DFT results

Formula, Space group, System, Method, Result
SrNi2Si2N, I4/mmm, -, HSE06, lowest optical phonon at the zone centre (negative if imaginary) 138.2 cm⁻¹
TiNbCN, P4/mmm, -, LDA, lowest optical phonon at the zone centre (negative if imaginary) 240.9 cm⁻¹
Ag3VTe4, P-43m, -, r2SCAN, lowest optical phonon at the zone centre (negative if imaginary) 33.93 cm⁻¹
ordered Fe3Sn0.5Ge0.5, P4/mmm, -, PBEsol, lowest optical phonon at the zone centre (negative if imaginary) 115.2 cm⁻¹
Na2LaInTe4, P2/m, -, MACE-MPA-0 (machine-learned potential), lowest optical phonon at the zone centre (negative if imaginary) -51.08 cm⁻¹
BeMg3Te4, Cm, [010] axis strained uniaxially by -1.5%, PBEsol, lowest optical phonon at the zone centre (negative if imaginary) 35.64 cm⁻¹; mean electronic relative permittivity 6.175; long-wavelength refractive index (mean over directions) 2.485
TiS2, P42/mnm, at 6 GPa, GFN1-xTB (tight binding), lowest optical phonon at the zone centre (negative if imaginary) -52.79 cm⁻¹
Nb8AsP7, Cmm2, "+1.6% biaxial strain in the (010) plane, other dimensions held", r2SCAN, lowest optical phonon at the zone centre (negative if imaginary) 88.98 cm⁻¹
Mn3Si, Pm-3m, fixed Mn3Ge cell, r2SCAN, lowest optical phonon at the zone centre (negative if imaginary) 212.1 cm⁻¹
Cd2Zn4S3Se3, P3m1, +1% (10-10) biaxial strain, HSE06, lowest optical phonon at the zone centre (negative if imaginary) 29.21 cm⁻¹
Cu2ZnGeSe3Te, Cm, -, PBEsol, lowest optical phonon at the zone centre (negative if imaginary) 56.09 cm⁻¹
GeCl3, R-3, -, PET-OMAD-S+D3(BJ) (machine-learned potential), lowest optical phonon at the zone centre (negative if imaginary) 34.44 cm⁻¹
Ga2BP3, Imm2, -, MACE-MPA-0+D3(BJ) (machine-learned potential), lowest optical phonon at the zone centre (negative if imaginary) 97.36 cm⁻¹
omega-phase Zr, -, -, PET-MAD-S 1.6 (machine-learned potential), lowest optical phonon at the zone centre (negative if imaginary) 110.6 cm⁻¹
ordered In0.25Ga0.75P0.5Sb0.5, Pm, -, SevenNet-l3i5 (machine-learned potential), lowest optical phonon at the zone centre (negative if imaginary) 39.55 cm⁻¹
Cd6Te5Se, Cm, +2.25% (010) biaxial strain, bond-order (force field), lowest optical phonon at the zone centre (negative if imaginary) 40.07 cm⁻¹